Formula; Functional; Remark; Energy barrier of the proposed pathway from the adsorbed reactant [eV]
I ligand detachment on Al-terminated Al₃Ta(110) (Al(CH₃CH(CH₂)CH₃)I → Al(CH₃CH(CH₂)CH₃) + I, all species adsorbed); r2SCAN+rVV10//rev-vdW-DF2; "the same calculation in rev-vdW-DF2 missed its lab check; no saddle was found on the path; the top lies below the separated reactants or products"; 0.33